Computed values

Task: estimate the PBE result for Pd2ZrGa in P63/mmc, #194.
Answer: net magnetic moment μ 0.00 μB per atom

Q: What does r2SCAN give for ScIr4InAs in P4/mmm, #123?
A: The net magnetic moment μ is 0.00 μB per atom.

Q: What does r2SCAN give for Na5NiO2S in P4/mmm, #123?
A: The net magnetic moment μ is 0.00 μB per atom.

Task: estimate the PBE result for GdNiZn in P-62m, #189.
Answer: net magnetic moment μ 0.00 μB per atom